r2SCAN+rVV10 predicts that C16H16Cl2N2O3 in P-1 has a H–O nearest-neighbor distance of 0.99 Å, a H–N nearest-neighbor distance of 1.03 Å, a C–H nearest-neighbor distance of 1.08 Å, a C–O nearest-neighbor distance of 1.24 Å, a C–N nearest-neighbor distance of 1.29 Å and a nearest-neighbour C–C distance of 1.38 Å.
r²SCAN predicts that TiAs2O7 in P2_1/c has an As–O nearest-neighbor distance of 1.66 Å and a Ti–O nearest-neighbor distance of 1.92 Å.
r2SCAN+rVV10 predicts that Ba2Ag2US5 (barium silver uranium sulfide) in C2/m has an Ag–S nearest-neighbor distance of 2.50 Å, a U–S nearest-neighbor distance of 2.67 Å and a Ba–S nearest-neighbor distance of 3.11 Å.
r2SCAN+rVV10 predicts that Ag2In2TeS3 in C2 has an In–S nearest-neighbor distance of 2.48 Å, an Ag–S nearest-neighbor distance of 2.54 Å and an In–Te nearest-neighbor distance of 2.75 Å.
r²SCAN gives CuCdRhF6 in P42nm a Rh–F nearest-neighbor distance of 2.02 Å, a Cu–F nearest-neighbor distance of 2.10 Å and a Cd–F nearest-neighbor distance of 2.20 Å.
r²SCAN predicts that the Mg-In-Ga-Sn compound MgIn2GaSn2 in Ibam has a Ga–Sn nearest-neighbor distance of 2.88 Å, an In–Sn nearest-neighbor distance of 2.98 Å and a Mg–Sn nearest-neighbor distance of 3.02 Å.
r2SCAN+rVV10 gives TlIrH2Cl8 in P-1 a H–Cl nearest-neighbor distance of 1.46 Å, an Ir–Cl nearest-neighbor distance of 2.33 Å and a Tl–Cl nearest-neighbor distance of 2.60 Å.
r²SCAN predicts that Pd3PtAg in C2/m has a Pd–Pt nearest-neighbor distance of 2.73 Å, a nearest-neighbour Ag–Ag distance of 2.77 Å and a nearest-neighbour Pd–Pd distance of 2.77 Å.
r2SCAN+rVV10 gives Na3La5Cl18 in P-6 a Na–Cl nearest-neighbor distance of 2.71 Å and a La–Cl nearest-neighbor distance of 2.90 Å.
r2SCAN+U+rVV10 gives CsYMnCl6 (cesium yttrium manganese chloride) in P312 a Mn–Cl nearest-neighbor distance of 2.55 Å, an Y–Cl nearest-neighbor distance of 2.64 Å and a Cs–Cl nearest-neighbor distance of 3.43 Å.
r²SCAN predicts that Sc2NiSn2 in C2/m has a Ni–Sn nearest-neighbor distance of 2.50 Å, a Sc–Ni nearest-neighbor distance of 2.93 Å and a Sc–Sn nearest-neighbor distance of 2.94 Å.
r2SCAN+rVV10 predicts that the Cs-Ca-Mg-Bi compound Cs2CaMgBi2 in P-4m2 has a Ca–Bi nearest-neighbor distance of 3.12 Å, a Mg–Bi nearest-neighbor distance of 3.12 Å and a Cs–Bi nearest-neighbor distance of 3.99 Å.